Computed values

1. B6AlPSb6 [#44]: SevenNet-0 (machine-learned potential) elastic Debye temperature 324.1 K
2. In5GaP4Sb2 [Pmm2], +1.6% biaxial strain in the (010) plane, other dimensions held: MACE-MPA-0 (machine-learned potential) energy relative to the unstrained cell 5.649 meV/atom, mean in-plane stress, positive in tension 1.921 GPa
3. CuAlO2 [#160]: RPA@r2SCAN (remark: doubtful: it includes the strain energy of another functional's geometry) energy of formation -1.88 eV per atom
4. Co5Ni2Si2Ge2 [#156]: DFT-PBEsol calculated band gap 0.00 eV